{"formula": "InCuPd2", "sg": "P4/mmm", "xc": "r²SCAN", "resistivity times mean free path, ρλ (in the basal plane) [10⁻¹⁶ Ω m²]": 21.78, "resistivity times mean free path, ρλ (along c) [10⁻¹⁶ Ω m²]": 12.00}
{"formula": "PtHfSrBaO6", "sg": "Cm", "xc": "r²SCAN+D3(BJ)-ATM", "remark": "doubtful", "electron effective mass [electron masses]": 0.46}
{"formula": "AlSc3N", "sg": "Cmmm", "xc": "r²SCAN", "electron-phonon coupling constant λ": 0.285, "electrons' mean free path at 300 K [nm]": 4.899}
{"formula": "Ga2AgSbSe2", "sg": "I-4m2", "xc": "r²SCAN", "density of states within about 0.2 eV of the Fermi level [states/eV per atom]": 0.043}